First-principles data

With ωB97X-D3(BJ), we obtain for gaseous BCl3(py)⁻ (doublet, anion of: trichloro(pyridine)boron) a largest angle subtended at B by Cl and N of 112 °.